| formula | space group | functional | result |
|---|---|---|---|
| NbWS4 | No. 10 | r2SCAN+D3(BJ) | density of states within about 0.4 eV of the Fermi level 0.455 states/eV per atom; highest zone-centre vibration of the computed cell 407.6 cm⁻¹ |
| Pt5In | No. 10 | PET-OMat-S (machine-learned potential) | volume 16.3 Å³ per atom |